DFT results

Compound & Case & Theory & Remark & Result \\
\hline
H$_{3}$O⁺-assisted hydrolysis of Si(OH)F$_{2}$–CH$_{3}$ (a cluster mimicking low-k organosilica) at the Si–C bond in water & 3 further explicit waters, etchant at 1 mol/L, an alternative to the lowest path found, associative path & DLPNO-CCSD(T)/CBS//B3LYP-D4 plus ωB97M-V/SMD solvation & this method missed its lab check; probably too high, as the hydronium must stay beside the bond & ΔG‡ at 25 °C (maximum rise in G from the reactants or any prior minimum) 207.7 kJ mol⁻¹ \\
Si-O cleavage in SiF$_{3}$-OPO(OH)$_{2}$ (cluster model of PSG, etchant: HF, solvent: water) & 3 further explicit waters, etchant at 1 mol/L, an alternative to the lowest path found, associative path & r2SCAN-D4/SMD//B3LYP-D4 & this method missed its lab check; rough, as a constrained structure stands in for a saddle; a structure keeps a stray imaginary mode & ΔG‡ at 25 °C (maximum rise in G from the reactants or any prior minimum) 36.4 kJ mol⁻¹ \\
the aqueous cleavage of the Si-N bond of Si(NH2)3-NH2 (a cluster model of silicon nitride) by water (helped by H2PO4⁻) & 3 further explicit waters, etchant at 1 mol/L, associative path & ωB97M-V/C-PCM//B3LYP-D4 & this method missed its lab check; ωB97M-V's Si-N barriers are far below those from measured etch rates & effective activation Gibbs energy at 25 °C (maximum rise above the lowest preceding minimum, reactants and off-path minima included) 66.3 kJ mol⁻¹; log10 of the Eyring rate constant per bond (s⁻¹) at 25 °C and 1 M etchant 1.2 \\
the aqueous cleavage of the Si-O bond of Si(OH)2-O in the ring Si(OH)2O(Si(OH)2O) (a cluster model of strained SiO2) by water (helped by H3PO4) & 3 further explicit waters, etchant at 1 mol/L, associative path & LC-ωPBE-D3(BJ)/SMD//B3LYP-D4 & this method missed its lab check & ΔG‡ at 25 °C (maximum rise in G from the reactants or any prior minimum) 31.3 kJ mol⁻¹; log10 of the Eyring rate constant per bond (s⁻¹) at 25 °C and 1 M etchant 7.3 \\
HCl-mediated V–O bond scission in the V$_{2}$O$_{5}$ model cluster VO(OH)$_{2}$-OVO(OH)$_{2}$ in water & 3 further explicit waters, etchant at 1 mol/L, its parts already together, a path on which the metal first binds the new group & LC-ωPBE-D3(BJ)/SMD//B3LYP-D4 & this method missed its lab check; the metal has fewer neighbors than in many solids, so may react far more easily than its film; the metal may hold too few waters; ωB97M-V's barriers on metals are below measured ones; forms with a further bridge, which can be much lower, were left out & ΔG‡ at 25 °C (maximum rise in G from the reactants or any prior minimum) 54.9 kJ mol⁻¹; log10 of the per-bond transition state theory rate in s⁻¹ at 25 °C with 1 M preformed etchant complex 3.2 \\
aqueous cleavage of the In-O bond of In(OH)2(H2O)-OZn(OH)(H2O)2 (a cluster model of an oxide of In, Ga, Zn or Sn, such as IGZO or ITO) by OH⁻ & 3 further explicit waters, etchant at 1 mol/L, hydrolysis & r2SCAN-D4/SMD//B3LYP-D4 & this method missed its lab check; the metal has fewer neighbors than in many solids, so may react far more easily than its film; the metal may hold too few waters; ωB97M-V's barriers on metals are below measured ones; forms with a further bridge, which can be much lower, were left out & ΔG‡ at 25 °C (maximum rise in G from the reactants or any prior minimum) 40.9 kJ mol⁻¹; log10 of the Eyring rate constant per bond (s⁻¹) at 25 °C and 1 M etchant 5.6 \\
the aqueous cleavage of the Ge-O bond of Ge(OGeH3)(OH)2-OGeH3 (a cluster model of GeO2) by HF & 3 further explicit waters, etchant at 1 mol/L, associative path & ωB97M-V/C-PCM//B3LYP-D4 & this method missed its lab check & ΔG‡ at 25 °C (maximum rise in G from the reactants or any prior minimum) 46.5 kJ mol⁻¹; log10 of the Eyring rate constant per bond (s⁻¹) at 25 °C and 1 M etchant 4.6 \\
aqueous oxidation of the Si-As bond of Si(OH)3-AsH2 (a cluster model of arsenic-doped silicon) by H2O2 & 3 further explicit waters, etchant at 1 mol/L, an alternative to the lowest path found, multistep oxidation & PBE0-D3(BJ)/SMD//B3LYP-D4 & this method missed its lab check & ΔG‡ at 25 °C (maximum rise in G from the reactants or any prior minimum) 98.6 kJ mol⁻¹ \\
cleavage by OH⁻ in water of the Si–N bond of a corner Si(NH$_{2}$)-NH unit in the silicon nitride cage cluster Si$_{4}$(NH)$_{6}$ with its remaining corners capped by H & 3 further explicit waters, etchant at 1 mol/L, associative path & PBE0-D3(BJ)/SMD//B3LYP-D4 & this method missed its lab check; ωB97M-V's Si-N barriers are far below those from measured etch rates & ΔG‡ at 25 °C (maximum rise in G from the reactants or any prior minimum) 54.5 kJ mol⁻¹; log10 of the Eyring rate constant per bond (s⁻¹) at 25 °C and 1 M etchant 3.3 \\
aqueous reaction of water with the SiO$_{2}$ model cluster Si(OH)$_{3}$-OSiH$_{3}$ that breaks the Si–O bond & 1 further explicit water, in pure water, associative path & ωB97M-V/C-PCM//B3LYP-D4 & this method missed its lab check & ΔG‡ at 25 °C (maximum rise in G from the reactants or any prior minimum) 117.2 kJ mol⁻¹; per-bond log10 TST rate (rate in s⁻¹) in water alone at T = 25 °C -7.7 \\
aqueous cleavage of the Si-F bond of SiF3-F by HO2⁻ (keeping its O-O bond) & 3 further explicit waters, etchant at 1 mol/L, an alternative to the lowest path found, associative path & DLPNO-CCSD(T)/CBS//B3LYP-D4 plus ωB97M-V/SMD solvation & this method missed its lab check; rough, as a constrained structure stands in for a saddle & ΔG‡ at 25 °C (maximum rise in G from the reactants or any prior minimum) 79.9 kJ mol⁻¹ \\
aqueous cleavage of the Sn-O bond of Sn(CH3)(OH)2-OSn(OH)2CH3 (a cluster model of a tin-oxo resist) by HF2⁻ & 3 further explicit waters, etchant at 1 mol/L, a path on which the metal first binds the new group & LC-ωPBE-D3(BJ)/SMD//B3LYP-D4 & this method missed its lab check; the metal has fewer neighbors than in many solids, so may react far more easily than its film; the metal may hold too few waters; ωB97M-V's barriers on metals are below measured ones; forms with a further bridge, which can be much lower, were left out & ΔG‡ at 25 °C (maximum rise in G from the reactants or any prior minimum) 28.4 kJ mol⁻¹; log10 of the Eyring rate constant per bond (s⁻¹) at 25 °C and 1 M etchant 7.8 \\
aqueous-phase Si–N bond cleavage by H2O in the silicon nitride model cluster Si(NH$_{2}$)$_{2}$(OH)-NH$_{2}$ & 3 further explicit waters, in pure water, associative path & ωB97M-V/SMD//B3LYP-D4 & this method missed its lab check; ωB97M-V's Si-N barriers are far below those from measured etch rates & ΔG‡ at 25 °C (maximum rise in G from the reactants or any prior minimum) 59.4 kJ mol⁻¹; per-bond log10 TST rate (rate in s⁻¹) in water alone at T = 25 °C 2.4 \\
aqueous cleavage of the Si-O bond of Si(CH3)-O at a corner of the cage Si4O6, whose other corners bear H (a cluster model of a low-k organosilicate) by HF & 3 further explicit waters, etchant at 1 mol/L, associative path & ωB97M-V/SMD//B3LYP-D4 & this method missed its lab check & ΔG‡ at 25 °C (maximum rise in G from the reactants or any prior minimum) 58.6 kJ mol⁻¹; log10 of the Eyring rate constant per bond (s⁻¹) at 25 °C and 1 M etchant 2.5; log_10 of the second-order transition-state theory rate constant per bond in M⁻¹ s⁻¹ (25 °C, dilute limit) 2.5 \\
the aqueous cleavage of the Si-C bond of Si(OH)3-CH3 (a cluster model of a low-k organosilicate) by two HF & 3 further explicit waters, etchant at 1 mol/L, its parts already together, an alternative to the lowest path found, dissociative path & r2SCAN-D4/SMD//B3LYP-D4 & this method missed its lab check; rough, as a constrained structure stands in for a saddle & ΔG‡ at 25 °C (maximum rise in G from the reactants or any prior minimum) 156.2 kJ mol⁻¹ \\
breaking of the Si–N bond by an aqueous HF$_{2}$⁻ ion in a Si(NHSiH$_{3}$)(OSiH$_{3}$)(OH)-NHSiH$_{3}$ cluster representing silicon oxynitride & 3 further explicit waters, etchant at 1 mol/L, an alternative to the lowest path found, associative path & ωB97M-V/SMD//B3LYP-D4 & this method missed its lab check; ωB97M-V's Si-N barriers are far below those from measured etch rates & ΔG‡ at 25 °C (maximum rise in G from the reactants or any prior minimum) 43.0 kJ mol⁻¹ \\
the aqueous cleavage of the Ge-Si bond of GeH(GeH3)2-SiH3 (a cluster model of SiGe) by water & 3 further explicit waters, in pure water, an alternative to the lowest path found, direct path with no adduct & LC-ωPBE-D3(BJ)/SMD//B3LYP-D4 & this method missed its lab check; ωB97M-V's barriers for Ge and SiGe are far above those from measured etch rates & ΔG‡ at 25 °C (maximum rise in G from the reactants or any prior minimum) 210.1 kJ mol⁻¹ \\
aqueous cleavage of the Si-O bond of Si(CH3)3-OSi(OH)3 (a cluster model of a silylated oxide or low-k film) by water (helped by H2PO4⁻) & 3 further explicit waters, etchant at 1 mol/L, direct path with no adduct & LC-ωPBE-D3(BJ)/SMD//B3LYP-D4 & this method missed its lab check & ΔG‡ at 25 °C (maximum rise in G from the reactants or any prior minimum) 106.3 kJ mol⁻¹; log10 of the Eyring rate constant per bond (s⁻¹) at 25 °C and 1 M etchant -5.8 \\
the aqueous cleavage of the Si-N bond of Si(OH)2F-NHSiH3 (a cluster model of silicon nitride) by F⁻ & 3 further explicit waters, etchant at 1 mol/L, associative path & ωB97M-V/SMD//B3LYP-D4 & this method missed its lab check; ωB97M-V's Si-N barriers are far below those from measured etch rates & ΔG‡ at 25 °C (maximum rise in G from the reactants or any prior minimum) 59.4 kJ mol⁻¹; log10 of the Eyring rate constant per bond (s⁻¹) at 25 °C and 1 M etchant 2.4; log_10 of the second-order transition-state theory rate constant per bond in M⁻¹ s⁻¹ (25 °C, dilute limit) 2.6 \\
oxidative reaction of the HO$_{2}$⁻ ion with the Ge–Ge linkage of GeH$_{2}$(GeH$_{3}$)–GeH$_{3}$ (a molecular model of germanium) in aqueous medium & 3 further explicit waters, etchant at 1 mol/L, one-step oxidation & DLPNO-CCSD(T)/CBS//B3LYP-D4 plus ωB97M-V/SMD solvation & this method missed its lab check; ωB97M-V's barriers for Ge and SiGe are far above those from measured etch rates & ΔG‡ at 25 °C (maximum rise in G from the reactants or any prior minimum) 114.1 kJ mol⁻¹; log10 of the Eyring rate constant per bond (s⁻¹) at 25 °C and 1 M etchant -7.2 \\
Ge-O bond breaking by HF(aq) plus H$_{3}$O⁺(aq) in GeO$_{2}$ modeled as a Ge(OH)$_{3}$-OGe(OH)$_{3}$ cluster & 3 further explicit waters, etchant at 1 mol/L, its parts already together, associative path & LC-ωPBE-D3(BJ)/SMD//B3LYP-D4 & this method missed its lab check & ΔG‡ at 25 °C (maximum rise in G from the reactants or any prior minimum) 39.8 kJ mol⁻¹; log10 of the per-bond transition state theory rate in s⁻¹ at 25 °C with 1 M preformed etchant complex 5.8 \\
aqueous reaction of water with the InP model cluster In(OH)$_{2}$(H$_{2}$O)-PH$_{2}$ that breaks the In–P bond & no further explicit waters, etchant at 1 mol/L, hydrolysis & DLPNO-CCSD(T)/CBS//B3LYP-D4 plus ωB97M-V/SMD solvation & this method missed its lab check; a lower path may exist; the metal has fewer neighbors than in many solids, so may react far more easily than its film; the metal may hold too few waters; ωB97M-V's barriers on metals are below measured ones & ΔG‡ at 25 °C (maximum rise in G from the reactants or any prior minimum) 136.9 kJ mol⁻¹; per-bond log10 TST rate (rate in s⁻¹) in water alone at T = 25 °C -11.2 \\
aqueous cleavage of the Si-C bond of Si(OH)3-CH2OH (a cluster model of a low-k film, as made or after a plasma) by HF & 3 further explicit waters, etchant at 1 mol/L, associative path & DLPNO-CCSD(T)/CBS//B3LYP-D4 plus ωB97M-V/SMD solvation & this method missed its lab check & ΔG‡ at 25 °C (maximum rise in G from the reactants or any prior minimum) 163.6 kJ mol⁻¹; log10 of the Eyring rate constant per bond (s⁻¹) at 25 °C and 1 M etchant -15.9 \\
aqueous cleavage of the Si-C bond of Si(OH)3-CH=CH2 (a cluster model of a low-k film, as made or after a plasma) by acid hydrolysis with H3O⁺ & 3 further explicit waters, etchant at 1 mol/L, direct path with no adduct & DLPNO-CCSD(T)/CBS//B3LYP-D4 plus ωB97M-V/SMD solvation & this method missed its lab check; probably too high, as the hydronium must stay beside the bond & ΔG‡ at 25 °C (maximum rise in G from the reactants or any prior minimum) 148.7 kJ mol⁻¹; log10 of the Eyring rate constant per bond (s⁻¹) at 25 °C and 1 M etchant -13.3 \\
Si–O bond scission in aqueous SiF$_{3}$-OSiH$_{3}$, a molecular model of SiO$_{2}$, by H2O with the aid of H$_{3}$PO$_{4}$ & 3 further explicit waters, etchant at 1 mol/L, associative path & PBE0-D3(BJ)/SMD//B3LYP-D4 & this method missed its lab check & ΔG‡ at 25 °C (maximum rise in G from the reactants or any prior minimum) 47.7 kJ mol⁻¹; log10 of the Eyring rate constant per bond (s⁻¹) at 25 °C and 1 M etchant 4.4 \\
the aqueous cleavage of the Ge-H bond of Ge(OH)3-H by F⁻ & 3 further explicit waters, etchant at 1 mol/L, an alternative to the lowest path found, associative path & ωB97M-V/SMD//B3LYP-D4 & this method missed its lab check; ωB97M-V's barriers for Ge and SiGe are far above those from measured etch rates & ΔG‡ at 25 °C (maximum rise in G from the reactants or any prior minimum) 160.3 kJ mol⁻¹ \\
the aqueous cleavage of the B-N bond of B(NH2)(OH)-NHB(NH2)2 (a cluster model of boron nitride) by acid hydrolysis with H3O⁺ & 3 further explicit waters, etchant at 1 mol/L, associative path & ωB97M-V/C-PCM//B3LYP-D4 & this method missed its lab check; probably overstates the barrier, as another protonated group would leave first & ΔG‡ at 25 °C (maximum rise in G from the reactants or any prior minimum) 54.3 kJ mol⁻¹; log10 of the Eyring rate constant per bond (s⁻¹) at 25 °C and 1 M etchant 3.3 \\
HF-mediated Ge–O bond breaking with H$_{3}$O⁺ participation in the oxidized-SiGe model compound Ge(OH)$_{2}$F-OSiH$_{3}$ in water & 3 further explicit waters, etchant at 1 mol/L, its parts already together, an alternative to the lowest path found, associative path & PBE0-D3(BJ)/SMD//B3LYP-D4 & this method missed its lab check & ΔG‡ at 25 °C (maximum rise in G from the reactants or any prior minimum) 40.1 kJ mol⁻¹ \\
H$_{3}$PO$_{4}$-mediated Si–N bond cleavage in the Si(NH$_{2}$)$_{2}$F-NHSiH$_{3}$ cluster model of SiN_x in water & 6 further explicit waters, etchant at 1 mol/L, associative path & PBE0-D3(BJ)/SMD//B3LYP-D4 & this method missed its lab check; probably overstates the barrier, as another protonated group would leave first; ωB97M-V's Si-N barriers are far below those from measured etch rates & ΔG‡ at 25 °C (maximum rise in G from the reactants or any prior minimum) 35.0 kJ mol⁻¹; log10 of the Eyring rate constant per bond (s⁻¹) at 25 °C and 1 M etchant 6.7 \\
OH⁻ attack on a Si(OH)$_{2}$F-OSi(OH)$_{3}$ cluster representing SiO$_{2}$ with Si–O bond rupture in aqueous medium & 4 further explicit waters, etchant at 1 mol/L, associative path & PBE0-D3(BJ)/SMD//B3LYP-D4 & this method missed its lab check & ΔG‡ at 25 °C (maximum rise in G from the reactants or any prior minimum) 42.0 kJ mol⁻¹; log10 of the Eyring rate constant per bond (s⁻¹) at 25 °C and 1 M etchant 5.4 \\
oxidative attack of aqueous HO$_{2}$⁻ on the Si–Ge bond of the SiH(OH)$_{2}$–GeH$_{3}$ cluster model of SiGe & 3 further explicit waters, etchant at 1 mol/L, an alternative to the lowest path found, multistep oxidation & ωB97M-V/SMD//B3LYP-D4 & this method missed its lab check; ωB97M-V's barriers for Ge and SiGe are far above those from measured etch rates & ΔG‡ at 25 °C (maximum rise in G from the reactants or any prior minimum) 44.6 kJ mol⁻¹ \\
the aqueous cleavage of the Si-Si bond of SiH2(OH)-SiH2SiH3 (a cluster model of silicon) by OH⁻ & 3 further explicit waters, etchant at 1 mol/L, associative path & DLPNO-CCSD(T)/CBS//B3LYP-D4 plus ωB97M-V/SMD solvation & this method missed its lab check & ΔG‡ at 25 °C (maximum rise in G from the reactants or any prior minimum) 54.8 kJ mol⁻¹; log10 of the Eyring rate constant per bond (s⁻¹) at 25 °C and 1 M etchant 3.2 \\